First-principles data

| Compound | System | Method | Bader charge on the reacting Sb atom in the transition state [e] | Bader charge on the reacting C atom in the transition state [e] |
|---|---|---|---|---|
| clean GaSb(110) surface | reaction Ga(CH3)3(g) → Ga(CH3)2* + CH3* (dissociative adsorption; Ga(CH3)2 goes to the Sb atom and CH3 to the Ga atom) at two bonded surface atoms (bare Ga and bare Sb), surface cell area 1.58 nm² | r²SCAN+rVV10 | -0.52 | -0.50 |